Calculated properties

Formula; Symmetry; Case; Functional; Adsorption energy ΔE_ads of S at the random-phase approximation (RPA) level [eV]
Ag11Sb; C2/m; (001) surface, sites: 1; RPA, on RPBE's structures; 0.25
fcc elemental silver; -; (111)-oriented surface, sites: 1; RPA, on RPBE's structures; -0.41